Simulation summary

DFT (r2SCAN) run on HfCr2 (space group Fd-3m) finished: largest atomic moment = 2.10 μB, magnetisation = 0.00 T, size of the spin polarisation at Fermi level = 0.00 %, lead of parallel spins over the best other order = -16 meV per magnetic atom
DFT (r2SCAN) run on SrLa2Co (space group R3m) (remark: the magnetic order is undecided) finished: largest atomic moment = 0.09 μB, magnetisation = 0.03 T, size of the spin polarisation at Fermi level = 18 %
DFT (r2SCAN) run on TbNb2Fe9 (space group R-3m) (remark: 4f moments left out) finished: largest atomic moment = 2.69 μB, magnetisation = 1.26 T, size of the spin polarisation at Fermi level = 10 %, lead of parallel spins over the best other order = 33 meV per magnetic atom
DFT (r2SCAN) run on MgNi3O6 (space group P-1) finished: largest atomic moment = 0.83 μB, magnetisation = 0.00 T, lead of parallel spins over the best other order = -2 meV per magnetic atom